PBEsol gives a neutral Al vacancy in Al3GaN4 (Pm-3m) (32-atom cell) (remark: doubtful: the moment doesn't fit the electron count, so bands are partly filled on this k-mesh) a net spin magnetic moment per cell of 0.700 μB and a maximum spin magnetic moment on a single atom of 0.041 μB.
PBE gives a Si-on-As substitution (Si(As)) in AsIn3N2 (P6_3mc) (doped with 16.7% silicon) (remark: doubtful) a net spin magnetic moment per cell of 0.309 μB and a maximum spin magnetic moment on a single atom of 0.043 μB.
PBE+D3 gives a neutral Si-site vacancy (V(Si)) (site 2 of 2) in ordered Sn0.25Si0.75O2 (C2) (supercell size: 24 atoms) a net spin magnetic moment per cell of 4 μB and a maximum spin magnetic moment on a single atom of 0.924 μB.
revPBE+D3 gives a neutral Al-site vacancy (V(Al)) (next to 1 N and 3 O) in Al3NO3 (R-3m) (supercell size: 28 atoms) a net spin magnetic moment per cell of 3 μB and a maximum spin magnetic moment on a single atom of 0.987 μB.
PBE+D3 predicts that a neutral Zn-site vacancy (V(Zn)) in smithsonite (zinc carbonate) (R-3c) (supercell size: 40 atoms) has a net spin magnetic moment per cell of 1.919 μB and a maximum spin magnetic moment on a single atom of 0.074 μB.
optB88-vdW gives a Pb-on-In substitution (Pb(In)) (site 4 of 4) in ordered In0.8Ga0.2P (Cm) (site fraction 1/12) (remark: doubtful) a net spin magnetic moment per cell of 0.284 μB and a maximum spin magnetic moment on a single atom of 0.055 μB.
PBE predicts that a N-on-O substitution (N(O)) (site 4 of 8) in ordered Ta1.5Nb0.5O5 (Cm) (doped with 5% nitrogen) has a net spin magnetic moment per cell of 1 μB and a maximum spin magnetic moment on a single atom of 0.461 μB.
TPSS predicts that a neutral Al vacancy in InAlN2 (P3m1) (36-atom cell) has a net spin magnetic moment per cell of 2.986 μB and a maximum spin magnetic moment on a single atom of 0.456 μB.
PBE gives a neutral P vacancy (site 2 of 4) in Ga3AlP4 (P3m1) (32-atom cell) (remark: doubtful) a net spin magnetic moment per cell of 0.218 μB and a maximum spin magnetic moment on a single atom of 0.028 μB.
PBE predicts that a Sb-on-Ge substitution (Sb(Ge)) in ordered Ca3Sn0.5Ge0.5O (Fm-3m) (site fraction 1/4) (remark: doubtful) has a net spin magnetic moment per cell of 0.237 μB and a maximum spin magnetic moment on a single atom of 0.019 μB.
B3LYP gives a neutral W vacancy (next to 3 S and 3 Se) in W2S3Se (P3m1) (24-atom cell) (remark: doubtful: the moment doesn't fit the electron count, so bands are partly filled on this k-mesh) a net spin magnetic moment per cell of 1.5 μB and a maximum spin magnetic moment on a single atom of 0.142 μB.
HSE06 predicts that a Br-on-Te substitution (Br(Te)) in PtSe2Te2Ti (P-3m1) (doped with 12.5% bromine) has a net spin magnetic moment per cell of 1.092 μB and a maximum spin magnetic moment on a single atom of 0.373 μB.
PBE gives Mn substituting for Zn (site 4 of 4) in MgZn4O5 (R3m) (1 in 12) a net spin magnetic moment per cell of 4.936 μB and a maximum spin magnetic moment on a single atom of 4.281 μB.
PBE gives a vanadium-on-Zr substitution in CNNbZr (P4/mmm) (doped with 25% vanadium) (remark: doubtful) a net spin magnetic moment per cell of 0.414 μB and a maximum spin magnetic moment on a single atom of 0.309 μB.
PBEsol gives a N-on-O substitution (N(O)) in CaCu2O2 (I4_1/amd) (doped with 12.5% nitrogen) a net spin magnetic moment per cell of 1 μB and a maximum spin magnetic moment on a single atom of 0.213 μB.
rev-vdW-DF2 predicts that an I-on-S substitution (I(S)) in aluminum thiophosphate (I222) (doped with 25% iodine) (remark: doubtful) has a net spin magnetic moment per cell of 0.159 μB and a maximum spin magnetic moment on a single atom of 0.031 μB.